First-principles data

Compound & Case & Method & Remark & Energy of the conduction valley at K relative to the band edge (undoped host) [eV] & Change on doping in the energy of the conduction valley at K relative to the band edge [eV] & Depth of the valence valley at K below the valence band edge (undoped host) [eV] & Change on doping in the depth of the valence valley at K below the valence band edge [eV] \\
\hline
2H-MoTe$_{2}$ (P63/mmc) substitutionally doped with arsenic to 4.1×10²⁰ cm⁻³ (1.56% of the tellurium sites) & layered bulk, periodic dopants (q = 0), undoped r2SCAN+rVV10 cell, w/o SOC & LAK on r2SCAN+rVV10 geometries & not checked against measurements & 0.171 & -0.016 & 0.025 & 0.062 \\